First-principles data

PBEsol gives Te substituting for Ca in CaCuO2 (P4/mmm) (1 in 8) a near-Fermi-level density of states (DOS, window half-width ≈ 0.4 eV) of 0.162 states/eV per atom.
r2SCAN+rVV10 gives antimony substituting for selenium (site 6 of 6) in Mo2 Se6 Ti1 (P3m1, No. 156) (on 1 of 24 sublattice sites) a lattice parameter a of 3.379 Å, a c-axis length of 19.15 Å, a ⟨dNN⟩ (dopant site, 3-fold coordination) of 2.733 Å and a relative change in volume per atom of -0.020 %.
HISS gives the (101) surface of Fe2Pt3Ni (P4/mmm) (10.4 Å film) a calculated electronic band gap of 0.00 eV.
r²SCAN gives a neutral missing strontium atom in La1 Rh4 Sb3 Sr2 (P4̄m2, No. 115) (30 atoms per supercell) a near-Fermi-level density of states (DOS, window half-width ≈ 0.4 eV) of 0.609 states/eV per atom.
MACE-MPA-0 (machine-learned potential) predicts that Cr3 Cs1 K2 Te6 (C2/m, No. 12) has a polycrystalline shear wave velocity of 1.956 km/s and a θD from elastic constants of 204.7 K.
PBEsol gives vanadium substituting for indium in In1 Pd1 (Pm3̄m, No. 221) (on 1 of 16 sublattice sites) (remark: doubtful) a net μ_spin per cell of 2.728 μ_B.
r²SCAN gives a neutral missing titanium atom (site 2 of 3) in C5 Hf1 Nb1 Ti3 (I4mm, No. 107) (50 atoms per supercell) a near-Fermi-level density of states (DOS, window half-width ≈ 0.4 eV) of 0.229 states/eV per atom.
PBEsol predicts that the (311) surface of La3Sb (Pm-3m) (8.9 Å film) has a near-Fermi-level density of states (DOS, window half-width ≈ 0.2 eV) of 1.366 states/eV per atom.
TM gives Ga substituting for Sn in CaBi2SnO6 (R3) (1 in 4) a net μ_spin per cell of 1 μ_B and a maximum site-projected spin moment of 0.046 μ_B.
rVV10 predicts that a two-dimensional crystal of Cl2 N2 S3 (P2₁, No. 4) (3 layers thick) has a conduction-band effective mass of 1.09 m_e.
HSE06 gives Ga1 P1 Rb1 (C2/m, No. 12) a lattice parameter a of 10.63 Å, a b of 3.983 Å, a c-axis length of 8.425 Å, a D_calc of 3.990 g/cm^3, a mean nearest-neighbour (NN) spacing of 2.701 Å and an angle between the a and c axes of the conventional cell of 119.7 deg.
r²SCAN predicts that Ag4 In1 Sc5 (P4/mmm, No. 123) has a near-Fermi-level density of states (DOS, window half-width ≈ 0.4 eV) of 0.834 states/eV per atom.
optPBE-vdW predicts that a (112̄0)-oriented surface of Cu2 O4 Sc1 Y1 (P3̄m1, No. 164) (slab thickness = 6.7 Å) has a conduction band minimum below the vacuum level of 2.41 eV.
LDA predicts that a (100)-oriented surface of Al1 Ge2 Pd7 (I4/mmm, No. 139) (slab thickness = 4.0 Å) has an electron work function of 4.81 eV.
r²SCAN gives a (101̄0)-oriented surface of Co3 Ni3 W2 (R32, No. 155) (slab thickness = 9.7 Å) (remark: doubtful: the cells may be in different spin or electronic states, so their differences needn't come from the stated change) a surface energy per unit area of 2.95 J/m^2.
PBEsol predicts that a neutral missing strontium atom (site 1 of 3) in ordered Sr₄.₅Ca₀.₅Si₃ (C2/m, No. 12) (relative to the pure elements, supercell of 32 atoms) has a defect formation energy of 1.57 eV.